Formula & Space group & System & Theory & Remark & Result & lab value \\
\hline
Ba$_3$O$_9$Ru$_2$ & No. 167 & - & HSE06 hybrid DFT & - & calculated bandgap 0.64 eV & - \\
S$_2$V & No. 119 & - & r2SCAN+rVV10 & - & enthalpy of formation -1.00 eV/atom & - \\
GaNi$_3$Pd$_4$(211) surface & No. 229 & no spin & DFT (PBEsol) & - & E$_{surf}$ 1.98 J m-2 & - \\
wurtzite MgSe & No. 186 & - & HSE06 hybrid DFT & - & calculated lowest direct bandgap 3.64 eV & MgSe (zinc blende, F-43m): band gap = 4.05 eV (300 K) \\
AlS$_3$Ti & No. 13 & - & r2SCAN+rVV10 & - & crystallographic density D$_x$ 2.90 g/cm³; atomization energy per atom 4.96 eV/atom; DOS at E$_F$ 0.277 per eV per atom & - \\
CuFe$_2$O$_4$ & No. 74 & - & r2SCAN+U & - & bulk modulus B 177 GPa & - \\
Al3Sn2F17 & C2 & - & r2SCAN meta-GGA & - & net magnetic moment μ 0.00 μB/atom & - \\
K$_3$S$_6$Sc$_2$Tl(131) surface & No. 12 & - & r2SCAN meta-GGA & - & VBM depth below vacuum 4.97 eV & - \\
Cu$_2$RuS$_3$ & No. 29 & - & r2SCAN+rVV10 & - & net magnetic moment μ 0.00 μB/atom & - \\
CoMgRh$_2$ & No. 225 & - & r2SCAN meta-GGA & - & bulk modulus B 171 GPa & - \\
Cu$_4$Li$_{22}$O$_{13}$ & No. 12 & - & r2SCAN meta-GGA & - & net magnetic moment μ 0.00 μB/atom & - \\
Cl$_4$FeS$_4$V$_3$ & No. 9 & - & r2SCAN+D4 & - & maximum magnetic moment on an individual atom 3.48 μB; magnetisation μ$_{0M}$ 0.05 T & - \\
CuFeSc2O6 & Pbam & - & r2SCAN+U & - & V/N 11.0 Å³ per atom & - \\
LiBe4P3 & Cm & - & r2SCAN meta-GGA & - & net magnetic moment μ 0.00 μB/atom & - \\
MoOS$_3$Sr$_2$ & No. 4 & - & r2SCAN meta-GGA & - & crystallographic density D$_x$ 4.25 g/cm³; formation energy with respect to competing phases 95 meV/atom; atomization energy per atom 4.99 eV/atom & - \\
MgTe$_3$Zr & No. 62 & - & r2SCAN+rVV10 & - & V/N 33.4 Å³ per atom & - \\
Ba2NiGe2P5 & P-1 & - & r2SCAN meta-GGA & the magnetic order is undecided & net magnetic moment μ 0.00 μB/atom & - \\
Ca4YAl5O10 & P21/c & no spin & r2SCAN meta-GGA & - & crystallographic density D$_x$ 3.57 g/cm³; atomization energy per atom 5.92 eV/atom; DOS at E$_F$ 0.049 per eV per atom & - \\
La$_2$O$_5$Zr & No. 55 & no spin & r2SCAN meta-GGA & - & enthalpy of formation -3.69 eV/atom & - \\
Li2FeO3 & C2/c & - & r2SCAN+U & - & modulus of rigidity 91 GPa; elastic modulus 218 GPa & - \\
Ca3ZrO5 & Cmcm & - & r2SCAN meta-GGA & - & crystallographic density D$_x$ 3.95 g/cm³; formation energy with respect to competing phases 80 meV/atom; atomization energy per atom 6.26 eV/atom & - \\
MnO(213) surface & No. 216 & - & r2SCAN+U & may be polar & E$_{surf}$ 1.32 J m-2 & - \\
Ge$_2$NiO$_5$ & No. 2 & - & HSE06 hybrid DFT & the magnetic order is undecided & maximum magnetic moment on an individual atom 1.70 μB; magnetisation μ$_{0M}$ 0.00 T; energy by which FM order is favored over the best competing order -8 meV per magnetic atom & - \\
ThFe2B2 & I4/mmm & no spin & r2SCAN meta-GGA & - & calculated bandgap 0.00 eV & - \\